Calculated properties

Compound; Case; Functional; Remark; Reverse activation barrier from the separately adsorbed products [eV]; Energy of the transition state relative to the gas-phase reactant [eV]
N2O* dissociation to N2* and O* on the Ir(111) surface at a Cp precoverage of 1.9 nm⁻²; simulation cell of 1.61 nm² in the surface plane; RPBE//rev-vdW-DF2; "the layer has a lower arrangement that the search missed; counts from the reactant's rearranged layer; the top may be too high, as its layer is in a higher form than the reactant's"; 1.92; 0.12
Si3H8* → SiH3SiH2SiH2* + H* step on a NiSi(111) slab with Ni/Si termination and 1.3 iPr-amd per nm² already adsorbed; 1.54 nm² cell, iPr-amd: N,N'-diisopropylacetamidinate; RPBE//rev-vdW-DF2; getting through the layer probably has a higher barrier; 0.83; 0.98